DFT results

Within LAK + Boltzmann transport with a constant mean free path, SrCd [Pm-3m] (r2SCAN structure) (remark: the same calculation in r2SCAN missed its lab check) is found to have a weak-field ordinary Hall coefficient at 295 K of 0.768 ×10⁻¹⁰ m³/C.

Within RPBE, tetragonal WSi₂ [I4/mmm] (C11b structure, uniaxial compression along [100], all other stress components relaxed) (remark: past the first instability in r2SCAN) is found to have a compressive load per unit instantaneous area at 16% axial shortening of 10.3 GPa.

orthorhombic Pca2_1 HfO₂ with Al and Sc on 3.12% and 3.12% of the cation sites and compensating V_O on 1.56% of the O sites (all stresses relaxed to zero, one SQS model Hf₃₀AlScO₆₃, homogeneous (not domain-wall) switching with polar and spacer layers swapped) was studied in DFT-PBEsol (remark: not checked against measurements; another path to the same state is lower), where its transition-state energy for polarization switching, relative to the initial polar state equals 84.8 meV per formula unit.

the gas-phase dissociative ionization e⁻ + 4-CF3C6H4NH2 → C7H5F3N⁺ (SMILES [NH]c1ccc(C(F)(F)F)cc1) + H + 2 e⁻ (parent molecule: 4-(trifluoromethyl)aniline) was studied in r2SCAN-D4//ωB97X-D3(BJ), where its thermodynamic energy threshold E_thr at 0 K equals 12.36 eV.

gaseous In(EtCp)Me2⁺ (doublet, rearranged, cation of: (ethylcyclopentadienyl)dimethylindium) was studied in ωB97X-D3(BJ), where its shortest In–C distance equals 2.099 Å.

gaseous TiCl(NH2)⁻ (doublet, anion of: amidochlorotitanium) was studied in ωB97X-D3(BJ), where its Hirshfeld charge of the titanium atom equals -0.25 e, its Hirshfeld charge of the chlorine atom equals -0.41 e, its q_Hirshfeld(NH2 ligand) equals -0.34 e, its Hirshfeld spin on Ti equals 1.02, its Hirshfeld spin on Cl equals 0.00 and its amido ligand spin population (Hirshfeld) equals -0.02.

The reaction O-H* + HfCp2Cl2 → O-Hf(C5H5)2Cl* + HCl (HfCp2Cl2 = dichlorobis(cyclopentadienyl)hafnium) on amorphous SiO₂ film surface with an areal OH density of 4.1/nm² (surface cell area 1.45 nm²) was studied in r2SCAN+rVV10 (remark: this method missed its lab check on barriers; a lower path may exist; one patch of a glass that a learned potential made; the slab has a lower form), where its transition-state energy referenced to the reactants at infinite separation equals -0.45 eV.

Within rev-vdW-DF2//r2SCAN+rVV10, the reaction Cl* + H* → HCl(g) (recombinative desorption) at neighbouring atoms of two dimers in one row (Si-Cl and Si-H) on otherwise H-covered Si(001)-2×1, with one C atom just under the site (2.36 nm² cell) (remark: r2SCAN+rVV10 missed its lab check on barriers; the saddle may be that of another motion) is found to have an E_a of 2.80 eV, an E_a,rev (from adsorbed products) of -0.11 eV and an overall energy barrier including desorption (largest rise from any state to a later one) of 3.18 eV.

the gas-phase dissociative electron attachment e⁻ + CHF=CH → CHF + CH⁻ (parent molecule: 2-fluorovinyl radical) was studied in PBE0-D3(BJ)//ωB97X-D3(BJ) (remark: not checked against measurements), where its thermodynamic energy threshold E_thr at 0 K equals 5.38 eV.

The reaction Al-N + NH3 → Al-NH2 + H-N of one molecule with one Al-N bond in non-crystalline AlN (reaction at one typical 1.84 Å bond, where the attacked Al has 4 N ligands and the departing N binds 4 Al at 85°, 126° and 129° to that bond) was studied in rev-vdW-DF2 on r2SCAN+rVV10 geometries (remark: barely checked against measurements; a learned potential made the glass; other bonds change too; probably about 0.2 eV too low, to judge by coupled cluster on molecules; the search is unsure in glasses with a metal; the attacked bond doesn't fully break; includes a lasting rearrangement of the glass), where its energy of the activated complex relative to the free gas and the bare glass equals 3.18 eV.

Within HSE06 on r2SCAN geometries, an O atom (bonded to 3 Ga; 3.11 Å from the defect) at interstitial H (charge -1; as a hydroxyl; nearest metals Ga at 2.5 Å, Ga at 2.5 Å, Zn at 2.9 Å, Ga at 3.0 Å and Ga at 3.2 Å) in amorphous gallium-zinc oxide (2:1 Ga:Zn) (remark: such values missed their lab check; a learned potential made the glass; metals trap two of the electrons, and in HSE06 such forms are almost never as stable as charge +1; includes a lasting rearrangement of the glass; the sign means little, as η is near 1) is found to have a nuclear quadrupole coupling constant C_Q of ¹⁷O of -6.16 MHz.

Within DFT-r2SCAN, an O atom (bonded to 1 In, 1 Ga and 1 Zn; 3.67 Å from the defect) at interstitial H (charge +1; as a hydroxyl; nearest metals Zn at 2.4 Å, In at 2.5 Å, Zn at 2.6 Å, Ga at 3.3 Å and Ga at 3.7 Å) in low-density a-InGaZnO₄ model with ρ = 4.75 g·cm⁻³ (remark: not checked against measurements; a learned potential made the glass; without the cell's charged background, about 0.2 eV higher per unit of positive charge; with the core hole its sign may differ) is found to have an initial-state contribution to the O 1s binding energy shift from the average over O atoms in the defect-free film of 0.07 eV and an initial-state O 1s core-level shift (CLS) from the same atom's binding energy in the pristine structure of 0.07 eV.